amorphous SiO2 with 4.1 OH per nm², band of the Si-H stretch of SiH2 bonded to two O (2 modes per cell) at the reacting site after the step O-H* + O-SiH3* → (O)2SiH2* + H2 (earlier: SiH3(NiPr2) binds at O-H and loses NiPr2 as HNiPr2), 1.5 nm² cell / r2SCAN+rVV10 (remark: such values missed their lab check in r2SCAN+rVV10; one small patch, and a learned potential made the glass; the product may have lower forms) / lowest harmonic normal-mode frequency within the band 2283 1/cm / harmonic wave number of the uppermost mode in the band 2293 1/cm / harmonic IR band position for out-of-plane polarization 2284 1/cm / band position (harmonic, electric vector parallel to the surface) 2293 1/cm
bare Si(100), with buckled dimers (p(2×2)), band of the antisymmetric C-H stretch of CH3 bonded to N (the higher in wavenumber of 2 such; 2 modes per cell) at the reacting site after the step SiMe3(NMe2) → SiMe3* + NMe2*, 1.2 nm² cell / r2SCAN+rVV10 (remark: the product may have lower forms) / lowest harmonic normal-mode frequency within the band 3078 1/cm / harmonic wave number of the uppermost mode in the band 3087 1/cm
bare monoclinic HfO2(-111), band of the rock of CH3 bonded to N (the 2nd highest in wavenumber of 3 such; 3 modes per cell) at the reacting site after the step SiMe3(NMe2) → SiMe3* + NMe2*, 1.3 nm² cell / r2SCAN+rVV10 (remark: such values missed their lab check in r2SCAN+rVV10; the product may have lower forms) / lowest harmonic normal-mode frequency within the band 1117 1/cm / harmonic wave number of the uppermost mode in the band 1141 1/cm
β-Si3N4(0001) with 6.0 NH2 and 6.0 NH per nm², band of the twist of NH2 bonded to Hf and Si (mixed with the wag of NH2 bonded to Hf and Si; 2 modes per cell) at the reacting site before the step N-HfCl3* + NH3 → N-HfCl2(NH2)* + HCl (earlier: HfCl4 binds at N-H and loses Cl as HCl), 1.5 nm² cell / r2SCAN+rVV10 (remark: such values missed their lab check in r2SCAN+rVV10) / lowest harmonic normal-mode frequency within the band 964 1/cm / harmonic wave number of the uppermost mode in the band 978 1/cm
hydroxylated α-Al2O3(0001) surface with 15.3 bridging OH groups per nm², band of the bend of OH bonded to two Al (the 2nd highest in wavenumber of 3 such; 2 modes per cell) at the reacting site before the step O-H* + HfI4 → O-HfI3* + HI, in-plane cell area of 1.4 nm² / r2SCAN+rVV10 (remark: such values missed their lab check in r2SCAN+rVV10; less sure, as it couples to atoms that were held) / lowest harmonic normal-mode frequency within the band 804 1/cm / harmonic wave number of the uppermost mode in the band 811 1/cm
H/Ge(110) (H-capped everywhere but the reacting site), band of the rock of SiH3 bonded to Ge (2 modes per cell) at the reacting site before the step SiH3* → SiH* + H2(g) (at two bonded surface atoms (Ge-SiH3 and Ge-H)), in-plane cell area of 1.4 nm² / r2SCAN+rVV10 / lowest harmonic normal-mode frequency within the band 495 1/cm / harmonic wave number of the uppermost mode in the band 512 1/cm
NH2/H-terminated AlN(10-10) (one NH2 on each surface Al, one H on each surface N), band of the rock of CH3 bonded to Si (mixed with the antisymmetric Si-C stretch of CH3 bonded to Si; the 3rd highest in wavenumber of 3 such; 2 modes per cell) at the reacting site after the step N-H* + SiMe3(NMe2) → N-SiMe3* + HNMe2, in-plane cell area of 0.9 nm² / r2SCAN+rVV10 (remark: the product may have lower forms) / lowest harmonic normal-mode frequency within the band 664 1/cm / harmonic wave number of the uppermost mode in the band 672 1/cm